First-principles data

trigonal KAgTiF6 [P312]; DFT (PBEsol) (remark: doubtful); effective mass of electrons: 5.23 mₑ
Ga4PAs2Sb [P-4m2]; HISS (remark: doubtful); effective mass of electrons: 0.16 mₑ
BaMg2SeS2 [Immm]; GLLB-SC; effective mass of electrons: 0.44 mₑ
Sr2TiGeO6 [Fm-3m]; HSE06 hybrid DFT; effective mass of electrons: 1.46 mₑ